Simulation summary

Tl2Pb(SeO4)2 [R-3m] by r2SCAN, of the electrons alone, at long wavelengths → birefringence 0.004, refractive index 2.000
KAs4O6(N3) [#191] by r2SCAN, of the electrons alone, at long wavelengths → birefringence 0.142, refractive index 1.841
calcium thiocyanate [#12] by r2SCAN, of the electrons alone, at long wavelengths → birefringence 0.562, refractive index 1.878
Cs3BiO4 [Pnma] by r2SCAN, of the electrons alone, at long wavelengths → birefringence 0.013, refractive index 1.753
IrBr3 [C2/m] by r2SCAN, of the electrons alone → birefringence 0.405, refractive index 2.338
Cs2NaInF6 [Fm-3m] by HSE06, of the electrons alone, at long wavelengths → birefringence 0.000, refractive index 1.470
Na5PS4Br2 [#38] by r2SCAN, of the electrons alone, at long wavelengths → birefringence 0.045, refractive index 1.780
Cs2MoSe4 [#62] by r2SCAN, of the electrons alone, at long wavelengths → birefringence 0.075, refractive index 2.187
Cs2SrCl4 [#122] by r2SCAN, of the electrons alone → birefringence 0.020, refractive index 1.654
K8Li5Be7AlF30 [#25] by r2SCAN, of the electrons alone, at long wavelengths → birefringence 0.001, refractive index 1.301
AgCu2VTe4 [#111] by r2SCAN, of the electrons alone, at long wavelengths → birefringence 0.189, refractive index 3.140
BaPb2F6 [#71] by HSE06, of the electrons alone, at long wavelengths → birefringence 0.005, refractive index 1.649
BiSbS2I2 [#11] by r2SCAN, of the electrons alone → birefringence 0.801, refractive index 2.971
BaPb2I6 [#189] by r2SCAN, of the electrons alone → birefringence 0.113, refractive index 2.579
KYTe2 [#166] by r2SCAN, of the electrons alone, at long wavelengths → birefringence 0.379, refractive index 2.429
Bi2O2(TeO3) [Cmc21] by r2SCAN, of the electrons alone, at long wavelengths → birefringence 0.088, refractive index 2.390; vs experimental value: Bi2O2(TeO3) (smirnite, Aem2): refractive index = 2.36 (at 589 nm, middle principal value)
BaMg2F6 [#123] by r2SCAN, of the electrons alone, at long wavelengths → birefringence 0.027, refractive index 1.438
Na2ZrSe3 [#12] by r2SCAN, of the electrons alone, at long wavelengths → birefringence 0.443, refractive index 2.570
Ca2(CN2)F2 [C2/m] by HSE06, of the electrons alone, at long wavelengths → birefringence 0.243, refractive index 1.556
Mg9Se8Br2 [#166] by r2SCAN, of the electrons alone, at long wavelengths → birefringence 0.086, refractive index 2.267
Li3LaO3 [P63/mmc] by HSE06, of the electrons alone, at long wavelengths → birefringence 0.151, refractive index 1.784
SrCaNF [R3m] by r2SCAN, of the electrons alone → birefringence 0.184, refractive index 2.044
GaAlF6 [#74] by r2SCAN, of the electrons alone, at long wavelengths → birefringence 0.013, refractive index 1.330
BiC2O3 [#12] by r2SCAN, of the electrons alone → birefringence 0.333, refractive index 2.087